amorphous AlF₃, reaction Al* + 3 F* + NH3(g) → Al vacancy + AlF3(NH3)(g) at a top Al atom (originally bonded to 5 F), cell area 1.39 nm²; r²SCAN+rVV10 (remark: not checked against measurements; one site of one small amorphous model); net reaction energy per atom removed 2.52 eV
F-terminated m-ZrO₂(-111) (18.0 F nm⁻²), reaction Zr* + 4 F* + CO(g) → Zr vacancy + ZrF4(CO)(g) at a top Zr atom (originally bonded to 6 F; already out on the surface, 6.4 Å from its lattice site), rebuilt surface structure, A_cell = 1.33 nm²; ωB97M-V//r²SCAN+rVV10 (remark: not checked against measurements; the surface has many rebuilt forms, and lower ones may exist; the surface is metastable, as it has a lower form); net reaction energy per atom removed 2.24 eV